First-principles data

Q: What does r2SCAN with HSE06 band edges give for an interstitial Si atom (Siᵢ) in tungstia (WO₃) (P2₁/c, No. 14) (remark: a further charge may be stable; a lower state may be missing)?
A: The most positive thermodynamically stable charge state is 4 e and the lowest stable charge state q is 0.00 e.

Task: estimate the ωB97X-D3(BJ) result for the homogeneous gas-phase protolytic reaction between Al(CH₃)₂Cl and N₂H₄ producing Al(NH₂NH)(CH₃)₂ and HCl.
Answer: distance between the Al and Cl atoms of the reacting bond in the first reactant 2.11 Å, Mayer bond index for the Al-Cl bond that reacts in the first reactant 1.14, Hirshfeld partial charge on the Al atom of the first reactant 0.58 e, separation between the H and N atoms of the second reactant's reacting bond 1.02 Å and Mayer bond order in reactant 2 of the H–N bond involved in the reaction 0.99

Task: estimate the r2SCAN+rVV10 result for an I atom (bonded to Si of the surface; accepting an H bond from N) of reacted HfI4 (split into HfI3 (on N) and I (on Si)) on a-Si₃N₄ with 4.3 NH₂ sites and 4.3 NH sites per nm² of surface (surface coverage 0.86 nm⁻²) (remark: one small patch, and a learned potential made the glass; the surface is metastable, as it has a lower form; other products may be lower).
Answer: I–Si bond length to the surface 2.46 Å, d(H···A) of the H-bond accepted from N 2.84 Å and vertical offset Δz from the highest non-H atom of the pre-adsorption surface 0.8 Å

Q: What does r²SCAN give for an O atom (bonded to 3 In; 2.50 Å from the defect) at an O vacancy holding two H (charge 0; as two H on metals; the missing O was bonded to 1 In and 2 Ga; nearest metals Ga at 1.9 Å, Ga at 2.0 Å, In at 2.3 Å, In at 3.2 Å and Ga at 3.2 Å) in amorphous In-Ga mixed oxide with a molar In-to-Ga ratio of 3:1 (remark: such values missed their lab check; a learned potential made the glass)?
A: The C_Q(¹⁷O) is 5.86 MHz and the electric field gradient asymmetry parameter is 0.44.

Task: estimate the PBEsol on HSE06 geometries result for an As atom occupying a N lattice site (As(N)) in wurtzite gallium mononitride (charge +1, spin 1/2, about C1 symmetry, nucleus: Ga with 4 N at 1.96 to 1.97 Å, 3.27 Å from the atom with the most spin) (remark: the sign means little, as η is near 1).
Answer: C_Q(⁶⁹Ga) -3.54 MHz

Task: estimate the transition-state theory on HSE06-D3(BJ)//r2SCAN+rVV10 result for the ligand transfer F* + Hacac → acac* + HF, which hands acac to a top Al atom (originally bonded to 4 F and 2 O) on amorphous AlOF model (1.39 nm² surface cell) (remark: r2SCAN+rVV10 missed its lab check on barriers; a higher saddle may lie on the way; a lower path may exist; one site of one small amorphous model; the barrier may be largely the molecule's release from another site; the starting site has a lower form).
Answer: log10 of the rate coefficient in s⁻¹ for crossing the activation barrier from the adsorbed state, 150 °C -10.6, log10 of the rate coefficient in s⁻¹ for crossing the activation barrier from the adsorbed state, 250 °C -6.1 and log10 of the rate coefficient in s⁻¹ for crossing the activation barrier from the adsorbed state, 350 °C -3.1

Task: estimate the transition-state theory on r2SCAN+rVV10 result for the reaction O-Hf(C5H5)(NMe2)2* + H2O → O-Hf(C5H5)(NMe2)(OH)* + HNMe2 (co-reactant's ligand exchange; following O-H* + HfCp(NMe2)3 → O-Hf(C5H5)(NMe2)2* + HNMe2; the grafted Hf is bonded to one O of the surface) on amorphous Ta2O5 with 4.7 OH per nm² (1.27 nm² cell) (remark: this method missed its lab check on barriers; a higher saddle may lie on the way; a lower path may exist; one patch of a glass that a learned potential made; the barrier may be largely the molecule's release from another site; the products lie above the transition state).
Answer: lg(k/s⁻¹), adsorbed state → TS, at 300 °C 8.1 and lg(k/s⁻¹), adsorbed state → TS, at 400 °C 8.7

Q: What does a collision-limit estimate on CCSD(T)//PBE0-D3(BJ) give for the gas-phase reaction SiH2Br2 → SiH2Br + Br (remark: not checked against measurements)?
A: The common logarithm of an upper bound on the high-pressure-limit rate constant in s⁻¹ at 200 °C is -25.2, the common logarithm of an upper bound on the high-pressure-limit rate constant in s⁻¹ at 300 °C is -17.9 and the common logarithm of an upper bound on the high-pressure-limit rate constant in s⁻¹ at 400 °C is -12.7.